compound	space group	system	method	result	experimental value
(110)-oriented inverse spinel MgGa2O4 surface	Imma	-	DFT-r2SCAN	surface energy γ 1.60 J/m2	-
rutile ZnF2	-	non-spin-polarized	r²SCAN+rVV10	heat of formation -2.62 eV/atom	ZnF2 (tetragonal, P42/mnm): formation enthalpy = -764 kJ/mol
Ruddlesden-Popper SrLa2Al2O7	-	-	DFT-r2SCAN	K0 177 GPa	bulk modulus = 137 GPa
Ba2PBr	R-3m	(10-14) surface	r²SCAN+rVV10	surface energy γ 0.43 J/m2	-
Mg23Zn8GeS32	P-42m	-	r²SCANh	computed band gap 2.49 eV	-
Zn3SeS2	Imm2	-	DFT-r2SCAN	average volume per atom 20.6 Å³/atom	-
C14 NbMn2	-	-	DFT-r2SCAN	total magnetic moment per atom 0.00 μ_B/atom	-
FeSi-type RuSi	P213	-	r²SCANh	heat of formation -0.78 eV/atom	RuSi (phase not stated): formation enthalpy = -84.5 kJ/mol, or -0.438 eV/atom (298 K)
GdFeO3-type LaTiO3	-	-	DFT-r2SCAN	equilibrium crystal shape (ECS) elongation 1.02; particle flatness (Wulff model) 1.02; area-averaged γ of the equilibrium crystal shape (ECS) 1.244 J/m2; formation energy of a 5-nanometer particle -3.398 eV/atom; sphericity (Wulff construction) 0.94	-
CuCdGaS3	Cm	Cr at the Ga position	the study of a defect (r²SCAN, along one configuration coordinate)	full width at half-maximum (FWHM) of the defect-related PL band at 300 K 0.23 eV; Huang–Rhys parameter S of the defect center 5.6	-
(110)-oriented Cd2TiO4 surface	Fd-3m	-	DFT-r2SCAN	surface energy γ 1.17 J/m2	-
ZnBe2Te3	Imm2	-	DFT-HSE06	computed band gap 2.64 eV	-
ordered Y2Hf0.125Zr1.875O7	R-3m	-	DFT-r2SCAN	average volume per atom 13.1 Å³/atom	-
(10-14)-oriented Mo15Se19 surface	R-3c	-	the study of adsorption in HSE06+D4 (starting from r²SCAN's structures)	adsorption energy of hydrogen from HSE06 with the D4 dispersion correction 0.15 eV	-
Tm3O4Cl	Cmcm	-	r²SCAN+rVV10	equilibrium crystal shape (ECS) elongation 1.03; particle flatness (Wulff model) 1.068; fractional area of the dominant set of symmetry-equivalent faces on the Wulff polyhedron 36 %; area-averaged γ of the equilibrium crystal shape (ECS) 1.19 J/m2; formation energy of a 5-nanometer particle -3.707 eV/atom; sphericity (Wulff construction) 0.90	-
In	Fm-3m	no spin	r²SCAN+rVV10	computed band gap 0.00 eV	In (phase not stated): band gap = 0 eV (a metal, no gap)
Y2AuAl6Ge4	R-3m	-	DFT-r2SCAN	K0 87 GPa	-
Mn2Co3Al	P-3m1	-	DFT-r2SCAN	average volume per atom 11.4 Å³/atom	-
Bi7Ga16CrS32	I4	-	DFT-r2SCAN	heat of formation -0.72 eV/atom	-
ordered Sc1.5Ga0.5N	P63/mmc	-	DFT-r2SCAN	equilibrium crystal shape (ECS) elongation 1.45; particle flatness (Wulff model) 1; fractional area of the dominant set of symmetry-equivalent faces on the Wulff polyhedron 55 %; area-averaged γ of the equilibrium crystal shape (ECS) 1.62 J/m2; formation energy of a 5-nanometer particle -1.454 eV/atom; sphericity (Wulff construction) 0.92	-
Co6Al19	C2/m	N interstitial defect	DFT-r2SCAN	N–host binding energy for a single guest atom 0.50 eV; relaxation volume of one N interstitial 4.0 Å^3; change in the cell's net magnetic moment due to a single nitrogen interstitial 0.00 μB	-
(010)-oriented K2SnTe3 surface	Cmce	-	DFT-r2SCAN	surface energy γ 0.20 J/m2	-
Ga2TeS2	Cc	-	r²SCAN+rVV10	K0 38 GPa	-
W2Mo3	I4/mmm	(001) surface	RPA, on RPBE's structures	adsorption energy of CO in the random phase approximation -2.82 eV	-